First-principles data

Q: What does DD-RSH-CAM give for Cl at an interstitial site (Cl<sub>i</sub>) in monoclinic arsenic triselenide?
A: The nearest-neighbour distance d<sub>NN</sub> of Cl (neighbour: As), charge +1 is 2.14 Å and the nearest-neighbour distance d<sub>NN</sub> of Cl (neighbour: As), charge -1 is 2.47 Å.